Calculated properties

When platinum at the commensurate interface between Cu(111) and the Ta-terminated (0001) surface of trigonal Ta2N (1 solute per 0.72 nm², 13:9 surface unit cell match, twist angle 13.9°, Ta2N strain -1.2% and -1.2%) is calculated with r²SCAN (remark: not checked against measurements; an idealized interface, with no sites tried inside the Ta2N; the conductor would break within itself first), the free-surface segregation energy, solute on the Ta2N fracture surface, referenced to a substitutional site in bulk copper (negative if bound) is -0.67 eV.

We ran r²SCAN+rVV10 on the band of the Si-O stretch of O bonded to In and Si (one mode per cell) at the reacting site after the step In-O-H* + HfCl4 → In-O-HfCl3* + HCl (earlier: InMe3 binds at O-H and loses Me as CH4, then H2O replaces the grafted group's Me with OH, releasing CH4 (twice)) on hydroxylated (101) face of α-cristobalite SiO2 with 4.9 OH nm⁻² present as single silanols (1.6 nm² per periodic cell) (remark: not checked against measurements; the product may have lower forms) and found that its infrared band strength per cell for out-of-plane polarisation is 160 km/mol.

We ran PBE0-D3(BJ)/SMD//B3LYP-D4 on aqueous Si-O scission with H3PO4 as the etching species (Si(GeH3)3-OH cluster for SiGe) (1 M etchant, +3 explicit H2O, direct reaction, no adduct formed) (remark: this method missed its lab check) and found that its Δ‡G at 25 °C (greatest increase from the reactants or any preceding local minimum) is 69.9 kJ/mol and its log₁₀(k_TST/s⁻¹) per bond (25 °C, [etchant] = 1 M) is 0.5.

We ran transition-state theory with Eckart tunneling on PBE0-D3(BJ)//ωB97X-D3(BJ) on the gas-phase protonolysis CpIn + PH3 → In(PH2) + CpH (remark: the same calculation in ωB97M-V missed its lab check on rates) and found that its log10 k at 100 °C (high-pressure limit, k in cm³ molecule⁻¹ s⁻¹) is -27.6, its log10 k at 200 °C (high-pressure limit, k in cm³ molecule⁻¹ s⁻¹) is -24.5, its log10 k at 300 °C (high-pressure limit, k in cm³ molecule⁻¹ s⁻¹) is -22.4 and its log10 k at 400 °C (high-pressure limit, k in cm³ molecule⁻¹ s⁻¹) is -20.9.

We ran r²SCAN+rVV10 on acetic acid adsorbed on GaN(10-10), with one NH2 on each top Ga and one H on each top N (coverage 1.01 per nm², intact) (remark: not checked against measurements; at best metastable, as a reacted form is lower in r2SCAN+rVV10) and found that its adsorption energy, defined as E(adsorbate/surface) − E(surface) − E(free adsorbate) is -0.85 eV.

When a Ru-on-Bi substitution (Ru_Bi) in BiSbTe3 in P2/m, monoclinic (ordered alloy, at the chemical-potential limit that minimizes the defect formation energy, μ_Ru = -0.92 eV and μ_Bi = -0.44 eV referenced to the elements) is calculated with r²SCAN+rVV10 with HSE06 band edges (remark: an unsure finite-size correction; not checked against measurements), the energy of formation for net charge -1 with the electron chemical potential at the VBM is 1.77 eV and the ΔHf (EF = E_VBM + Eg/2) is 1.47 eV.

When a C–N defect pair (C_O–N_O) in ordered Hf0.5Zr0.5O2 in Pc, monoclinic (polar orthorhombic phase, Hf and Zr in alternate (001) planes, charge -1, at a 4-fold site of O and a 3-fold site of O, C1 symmetry, atom: the defect's N, with 1 C, 2 Hf, 2 Zr and 1 O as neighbours) is calculated with r²SCAN, the on-site force constant along the stiffest axis (all other atoms fixed) is 27.0 eV/Å², the on-site IFC (intermediate axis, other atoms fixed) is 17.4 eV/Å² and the minimum principal value of the onsite force-constant tensor Φii (all other atoms clamped) is 13.5 eV/Å².

When an isolated 0.36 nm thick (101) slab of Os2Al3 in I4/mmm, tetragonal (6 atomic layers, symmetric Al termination, as-cut d12 = 0.59 Å to the subsurface Al layer) is calculated with r²SCAN (remark: this method missed its lab check on elements' work functions), the electron work function is 3.65 eV.